DFT results

RuGa2 [Fddd], -1% biaxial strain in the (100) plane by PET-OMAD-S (machine-learned potential) -> energy relative to the unstrained cell 3.146 meV/atom, mean in-plane stress, positive in tension -3.685 GPa
tetragonal rubidium mercury oxide (Rb$_{2}$HgO$_{2}$) [I4/mmm], biaxially strained by -3% in the (110) plane, cell otherwise fixed by PET-OMat-S+D3(BJ) (machine-learned potential) -> energy relative to the unstrained cell 11.99 meV/atom, mean in-plane stress, positive in tension -2.857 GPa
pyrite-type SnO$_{2}$, uniaxially strained by +0.5% along [111] by DFT (PBEsol) -> energy relative to the unstrained cell 0.244 meV/atom, uniaxial stress, positive in tension 1.404 GPa
cubic TiNiCuAl intermetallic [F$\bar{4}$3m], +1% (001) biaxial strain by EAM (force field) -> energy relative to the unstrained cell -0.051 meV/atom, mean in-plane stress, positive in tension -0.004 GPa
monoclinic yttrium scandium oxide (YScO$_{4}$) [Cm], -1% (010) biaxial strain by DFT-LDA -> energy relative to the unstrained cell 1.514 meV/atom, mean in-plane stress, positive in tension -2.157 GPa
tetragonal gallium selenide (Ga$_{2}$Se$_{3}$) [I4$_{1}$md], +1.2% (001) biaxial strain by PET-OMAD-S (machine-learned potential) -> energy relative to the unstrained cell 1.653 meV/atom, mean in-plane stress, positive in tension 0.785 GPa
orthorhombic calcium oxide (CaO$_{2}$) [Pna2$_{1}$], -2% (001) biaxial strain by BLYP -> energy relative to the unstrained cell 5.128 meV/atom, mean in-plane stress, positive in tension -3.119 GPa
TiO$_{2}$(B) [C2/m], uniaxially strained by +1% along [010] by PET-MAD-S 1.6 (machine-learned potential) -> energy relative to the unstrained cell 0.841 meV/atom, uniaxial stress, positive in tension 2.254 GPa
Sn2GeSi [P-4m2], -1.5% biaxial strain in the (001) plane, other dimensions held by r2SCAN meta-GGA -> energy relative to the unstrained cell 5.911 meV/atom, mean in-plane stress, positive in tension -2.217 GPa
Pb2CdS3 [Immm], +3% biaxial strain in the (001) plane by PET-MAD-S 1.6 (machine-learned potential) -> energy relative to the unstrained cell 13.50 meV/atom, mean in-plane stress, positive in tension 2.840 GPa
β-MoSi$_{2}$, +1.2% (10$\bar{1}$0) biaxial strain by PET-OMat-S+D3(BJ) (machine-learned potential) -> energy relative to the unstrained cell 5.722 meV/atom, mean in-plane stress, positive in tension 5.675 GPa
chalcopyrite-type ZnGeP$_{2}$, -1% (001) biaxial strain by r2SCAN meta-GGA -> energy relative to the unstrained cell 1.789 meV/atom, mean in-plane stress, positive in tension -1.462 GPa
RbScTe2 [R-3m], -0.5% uniaxial strain along [1-100] by DFT-LDA -> energy relative to the unstrained cell 0.128 meV/atom, uniaxial stress, positive in tension -0.235 GPa
orthorhombic Al$_{3}$N$_{2}$P [Imm2], biaxially strained by +1.6% in the (001) plane, cell otherwise fixed by DFT-LDA -> energy relative to the unstrained cell 6.646 meV/atom, mean in-plane stress, positive in tension 5.002 GPa
tetragonal barium copper oxide (BaCu$_{2}$O$_{2}$) [I4$_{1}$/amd], [100]–[001] shear strain: +4.5% by r2SCAN meta-GGA -> energy relative to the unstrained cell 1.944 meV/atom, shear stress 0.845 GPa
Zn2GaPN4 [I-4], +2% biaxial strain in the (001) plane by r2SCAN meta-GGA -> energy relative to the unstrained cell 6.500 meV/atom, mean in-plane stress, positive in tension 4.806 GPa
tetragonal Li$_{6}$S$_{2}$Se [I4/mmm], -1.5% (001) biaxial strain by optB88-vdW -> energy relative to the unstrained cell 2.290 meV/atom, mean in-plane stress, positive in tension -1.394 GPa
tetragonal lithium aluminum iodide (LiAlI$_{4}$) [I$\bar{4}$], -1% (100) biaxial strain by WC -> energy relative to the unstrained cell 0.309 meV/atom, mean in-plane stress, positive in tension -0.115 GPa
L12 Mn3Ge [Pm-3m], -1% biaxial strain in the (001) plane by HSE06 hybrid DFT (remark: doubtful) -> energy relative to the unstrained cell 1.165 meV/atom, mean in-plane stress, positive in tension -1.224 GPa
WP2 [Cmc21], -2% biaxial strain in the (100) plane by MACE-MPA-0 (machine-learned potential) -> energy relative to the unstrained cell 15.61 meV/atom, mean in-plane stress, positive in tension -8.896 GPa
rhombohedral gallium aluminum nitride (Ga$_{3}$AlN$_{4}$) [R3m], uniaxially strained by -0.8% along [11$\bar{2}$0] by r2SCAN meta-GGA -> energy relative to the unstrained cell 0.693 meV/atom, uniaxial stress, positive in tension -2.501 GPa
BeAg2GeTe3Se [P1], +3% biaxial strain in the (001) plane, other dimensions held by PET-OMAD-S (machine-learned potential) -> energy relative to the unstrained cell 15.69 meV/atom, mean in-plane stress, positive in tension 2.950 GPa
tetragonal Cs$_{2}$ZrBr$_{5}$I [I4mm], +0.8% (100) biaxial strain by SevenNet-l3i5 (machine-learned potential) -> energy relative to the unstrained cell 0.256 meV/atom, mean in-plane stress, positive in tension 0.124 GPa
tetragonal MgCdPt$_{2}$In$_{2}$ intermetallic [P$\bar{4}$m2], biaxially strained by +2% in the (001) plane, cell otherwise fixed by r2SCAN meta-GGA (remark: doubtful) -> energy relative to the unstrained cell 10.52 meV/atom
KInS [P21/m], +2% biaxial strain in the (001) plane by PET-OMat-S (machine-learned potential) -> energy relative to the unstrained cell 1.623 meV/atom, mean in-plane stress, positive in tension 0.376 GPa
monoclinic Ag$_{2}$Ga$_{2}$S$_{3}$Te [C2], biaxially strained by +3% in the (001) plane, cell otherwise fixed by r2SCAN meta-GGA -> energy relative to the unstrained cell 15.65 meV/atom, mean in-plane stress, positive in tension 3.348 GPa
Ba3Sc2ZrO9 [P-3m1], +4.5% biaxial strain in the (11-20) plane, other dimensions held by MACE-MPA-0 (machine-learned potential) -> energy relative to the unstrained cell 45.76 meV/atom, mean in-plane stress, positive in tension 9.634 GPa
monoclinic In$_{3}$Ga$_{3}$SSe$_{5}$ [Cm], +0.5% (001) biaxial strain by SevenNet-0+D3(BJ) (machine-learned potential) -> energy relative to the unstrained cell 0.217 meV/atom, mean in-plane stress, positive in tension 0.261 GPa
Al3PSb2 [I-4m2], -1.5% biaxial strain in the (001) plane by r2SCAN meta-GGA -> energy relative to the unstrained cell 3.882 meV/atom, mean in-plane stress, positive in tension -1.608 GPa
trigonal B$_{2}$Al$_{4}$AsSb$_{5}$ [P3m1], [0001]–[1$\bar{1}$00] shear strain: +2.25% by r2SCAN meta-GGA -> energy relative to the unstrained cell 1.322 meV/atom, shear stress 0.776 GPa
trigonal Ga$_{6}$P$_{2}$AsSb$_{3}$ [P3m1], uniaxially strained by +2.4% along [0001] by GAM -> energy relative to the unstrained cell 4.788 meV/atom, uniaxial stress, positive in tension 2.437 GPa
orthorhombic Sn$_{2}$OFBr [Cmme], [010]–[001] shear strain: +3.6% by r²SCAN+D3(BJ)-ATM -> energy relative to the unstrained cell -0.475 meV/atom, shear stress 0.301 GPa